a 2-atom Ag cluster on monolayer 1T-SnS2, lowest form found, unreacted with the surface | rev-vdW-DF2 (remark: the same calculation in r2SCAN+rVV10 missed its lab check) | binding energy per atom against isolated adatoms (positive if bound) -0.18 eV | energy to detach one atom as an isolated adatom -0.36 eV | energy per atom relative to the bulk metal 1.24 eV | binding energy per atom against free atoms (positive if bound) 1.53 eV